First-principles data

According to vdW-DF-cx+U, Ca1 Eu1 Sn4 in #10 (remark: doubtful: it includes the strain energy of another functional's geometry) has a mixing energy relative to CaSn2 and EuSn2 in the P-3m1 structure of -2.997 meV per atom.